Simulation summary

Compound; Case; Functional; Remark; Result
bare Si(100), with buckled dimers (p(2×2)) versus methylated amorphous SiO2 (a model of SiOCH), with 2.8 Si-CH3 and 1.4 OH per nm²; initial uptake of SiHCl3 with no inhibitor, precursor at 10 Pa; transition-state theory on optB88-vdW//r²SCAN+rVV10 (no better than guessing on published processes); "r2SCAN+rVV10 missed its lab check on sticking probabilities; first steps on ideal surfaces, not a film's selectivity; one patch of a glass that a learned potential made; the slab may have a lower form; this approach missed its lab check on selectivity; uptake on SiOCH may be too high"; "log10 of the uptake rate on bare Si over that on SiOCH (400 °C) 5.0; log10 of the uptake rate on bare Si over that on SiOCH (500 °C) 4.4; log10 of the uptake rate on bare Si over that on SiOCH (600 °C) 3.7"
clean TiN (100) facet; "tricarbonyl(trimethylenemethane)ruthenium adsorbed on a full inhibitor layer of pivalic acid (bound by tBuCOOH → C5H9O2* + ½ H2; 3.9 per nm²), less one molecule per cell,, 1.78 nm² surface unit cell"; r²SCAN+rVV10; not checked against measurements; molecular adsorption energy (negative if bound) -0.45 eV
amorphous mixed oxide of indium, gallium and zinc in the atomic proportions 2:1:3; "O atom (bonded to 2 In and 2 Zn; 2.43 Å from the defect) at interstitial H (charge +1; as a hydroxyl; nearest metals Zn at 2.5 Å, In at 2.7 Å, In at 2.7 Å, In at 2.7 Å and Zn at 2.9 Å)"; LAK on r²SCAN geometries; "such values missed their lab check; a learned potential made the glass; includes a lasting rearrangement of the glass"; quadrupole coupling C_Q of ¹⁷O 2.57 MHz
reaction of HF with B(OH)₂–OB(OH)₂ (model compound for B₂O₃) that cleaves the B–O linkage in aqueous solution; 3 additional explicit H₂O, etchant at 1 mol L⁻¹, associative reaction path; PBE0-D3(BJ)/SMD//B3LYP-D4; "this method missed its lab check; in ωB97M-V/SMD it lies below a neighboring minimum, so is no barrier from that side"; Gibbs energy of the second transition state relative to the separated reactants (H transfer, 25 °C) 26.5 kJ/mol
amorphous WO3 with 4.1 OH per nm² (a model of tungsten's native oxide); "reaction Ru(cymene)(chd) → C16H21Ru* + H* (by C-H scission; Ru(cymene)(chd) = (1,3-cyclohexadiene)(p-cymene)ruthenium), 1.46 nm² cell"; HSE06-D3(BJ)//r²SCAN+rVV10; "r2SCAN+rVV10 missed its lab check on barriers; a lower path may exist; its electronic state is in doubt; one patch of a glass that a learned potential made"; transition-state energy (relative to the separated reactants) 0.26 eV
first transition structure in the reaction where HCl cleaves the Si–N bond of Si(NHSiH₃)₃–NH₂ (a molecular model of silicon nitride) in water; "3 further explicit waters, etchant at 1 mol/L, its parts already together, associative path; at this point: Si-Cl forms"; ωB97M-V/SMD//B3LYP-D4; -; "Si-N Wiberg bond order (bond to the leaving group) 0.50; intrinsic atomic orbital charge on the central Si 1.69 e; intrinsic atomic orbital charge on the leaving N -0.76 e; Si-Cl Wiberg bond order (forming bond) 0.22"
splitting of the Si–O linkage of Si(NH₂)₃-OSiH₃ (a molecular model of silicon oxynitride) by a molecule of H₃PO₄ in aqueous media; 3 additional explicit H₂O, etchant at 1 mol L⁻¹, associative reaction path; ωB97M-V/C-PCM//B3LYP-D4; "this method missed its lab check; in ωB97M-V/SMD it lies below a neighboring minimum, so is no barrier from that side"; Gibbs energy of the second transition state relative to the separated reactants (2 H transfers, 25 °C) 20.1 kJ/mol
gaseous ReH⁺; sextet, cation of: rhenium monohydride; ωB97X-D3(BJ); -; Re-H distance 1.645 Å